Computed values

| Compound | Space group | Method | Remark | Result |
|---|---|---|---|---|
| TiV2 | I4/mmm | DFT (PBEsol) | - | mean surface energy of the equilibrium morphology 2.31 J/m2; relative area of the most exposed facet family in the Wulff construction 37.9 %; equilibrium morphology flatness 1.04; Wulff shape elongation 1; degree of sphericity of the equilibrium crystal habit 0.95; ΔE_f (5 nm particle) 0.300 eV/atom |
| CuSr | P6₃/mmc | vdW-DF-cx | - | mean surface energy of the equilibrium morphology 0.59 J/m2; relative area of the most exposed facet family in the Wulff construction 34 %; equilibrium morphology flatness 1.85; Wulff shape elongation 1; degree of sphericity of the equilibrium crystal habit 0.89; ΔE_f (5 nm particle) 0.061 eV/atom |
| HgCu₂SiTe₄ | I4̄ | r²SCAN+rVV10 | with most of the surface rearranged | mean surface energy of the equilibrium morphology 0.47 J/m2; equilibrium morphology flatness 1; Wulff shape elongation 1.07; ΔE_f (5 nm particle) -0.004 eV/atom |
| Tl₂Eu₃ | P4/mbm | r²SCAN+rVV10 | - | mean surface energy of the equilibrium morphology 0.789 J/m2; relative area of the most exposed facet family in the Wulff construction 34 %; equilibrium morphology flatness 1.12; Wulff shape elongation 1; degree of sphericity of the equilibrium crystal habit 0.96; ΔE_f (5 nm particle) -0.247 eV/atom |